First-principles data

TlSrSn2O6 in Fm-3m by r2SCAN+rVV10 → D_calc 7.82 g/cm3, E_compound − E_competing phases 140 meV per atom, crystal binding energy relative to isolated atoms 4.69 eV/atom, total density of states (TDOS) at EF 0.18 per eV per atom
CHfZr in R-3m, rhombohedral by r²SCAN → D_calc 9.49 g/cm3, E_compound − E_competing phases 36 meV per atom, crystal binding energy relative to isolated atoms 7.31 eV/atom, total density of states (TDOS) at EF 0.43 per eV per atom
FeNa2O4 in Cmcm, orthorhombic by r2SCAN+U → D_calc 2.94 g/cm3, E_compound − E_competing phases 127 meV per atom
BaMnO6PbTi in R3m, rhombohedral by r2SCAN+U → D_calc 7.44 g/cm3, E_compound − E_competing phases 65 meV per atom
Li3Hg in Pm-3m by r²SCAN → D_calc 5.24 g/cm3, E_compound − E_competing phases 20 meV per atom, crystal binding energy relative to isolated atoms 1.56 eV/atom, total density of states (TDOS) at EF 0.36 per eV per atom
KBaHgAs in F-43m by r2SCAN+rVV10 → D_calc 5.99 g/cm3, E_compound − E_competing phases 40 meV per atom, crystal binding energy relative to isolated atoms 2.52 eV/atom
As3CV4 in P63/mmc, hexagonal by PBEsol → D_calc 7.03 g/cm3, E_compound − E_competing phases 17 meV per atom, total density of states (TDOS) at EF 0.41 per eV per atom
GeNdO6Ta in P312, trigonal by r2SCANh → D_calc 7.11 g/cm3, E_compound − E_competing phases 56 meV per atom
F5Fe2 in P-1, triclinic by r2SCAN+U → D_calc 3.34 g/cm3, E_compound − E_competing phases 68 meV per atom
CdInNi2 in Fm-3m, cubic by r²SCAN → D_calc 9.63 g/cm3, E_compound − E_competing phases 83 meV per atom, crystal binding energy relative to isolated atoms 3.22 eV/atom, total density of states (TDOS) at EF 0.53 per eV per atom
B2NbTa2 in Cmmm, orthorhombic by r²SCAN → D_calc 12.54 g/cm3, E_compound − E_competing phases 0 meV per atom, crystal binding energy relative to isolated atoms 7.68 eV/atom, total density of states (TDOS) at EF 0.25 per eV per atom
Hf3N6W in Ia-3, cubic by r²SCAN → D_calc 10.94 g/cm3, E_compound − E_competing phases 36 meV per atom, crystal binding energy relative to isolated atoms 7.02 eV/atom
AlB2-type B2Mo by r²SCAN → D_calc 7.45 g/cm3, E_compound − E_competing phases 178 meV per atom, crystal binding energy relative to isolated atoms 6.28 eV/atom, total density of states (TDOS) at EF 0.49 per eV per atom [experimental value: density = 7.8 g/cm³ (hexagonal), cohesive energy = 6.55 eV per atom (hexagonal, atomization energy from thermochemical data at 298 K)]
Hf2N3Ta2 in I4/mmm, tetragonal by PBEsol → D_calc 14.78 g/cm3, E_compound − E_competing phases 110 meV per atom, total density of states (TDOS) at EF 0.44 per eV per atom
P2Si in Pnnm, orthorhombic by r²SCAN → D_calc 3.10 g/cm3, E_compound − E_competing phases 46 meV per atom, crystal binding energy relative to isolated atoms 3.92 eV/atom, total density of states (TDOS) at EF 0.12 per eV per atom
ZnWN2 in P63/mmc by HSE06 → D_calc 10.11 g/cm3, E_compound − E_competing phases 95 meV per atom